When TiSiO4 (F-43m) is calculated with HSE06, the calculated smallest direct gap is 5.902 eV.
We ran PBE on CsKSnCl$_{6}$ (P4/nmm, No. 129) (remark: doubtful: it includes the strain energy of another functional's geometry) and found that its energy of formation is -1.5 eV/atom.
We ran PBEsol on Ge$_{3}$Si$_{3}$C$_{2}$ (Pmm2, No. 25) (+1.2% isotropic strain within the (001) plane) and found that its volume is 16 Å³/atom.
We ran PBEsol on CoCu$_{4}$ (P$\bar{1}$, No. 2) and found that its density of states within about 0.4 eV of the Fermi level is 0.794 states/eV per atom and its largest spin moment on one atom is 1.433 μB.
We ran WC on a 2D sheet of GeBi$_{2}$SeTe$_{3}$ (remark: doubtful: the gap is so narrow that the bands may be crossed or inverted) and found that its calculated band gap is 0.1 eV.
We ran LDA on Mg$_{4}$ReGa (F$\bar{4}$3m, No. 216) and found that its density of states within about 0.2 eV of the Fermi level is 0.949 states/eV per atom.
We ran PBE on In$_{5}$PAs$_{2}$Sb$_{2}$ (Imm2, No. 44) and found that its volume is 32 Å³/atom.
We ran MACE-MPA-0 (machine-learned potential) on Sc$_{2}$GaAlO$_{6}$ (R3, No. 146) and found that its bulk modulus is 187 GPa.
We ran LDA on Pt$_{3}$TeSe$_{5}$ (P3m1, No. 156) and found that its energy of formation is -0.3 eV/atom.
When Al$_{4}$PAs$_{3}$ (Cm, No. 8) (in the unit cell of Ga$_{4}$PAs$_{3}$) is calculated with SevenNet-l3i5 (machine-learned potential), the lowest optical phonon at the zone centre (negative if imaginary) is 82.00 cm⁻¹.
We ran PBE on Hf$_{2}$Mo$_{3}$SiCN$_{3}$ (Imm2, No. 44) and found that its density of states within about 0.2 eV of the Fermi level is 0.369 states/eV per atom.
When CoFe (Cmmm, No. 65) is calculated with MACE-MPA-0 (machine-learned potential), the energy relative to the Amm2 structure is -3.97 meV/atom.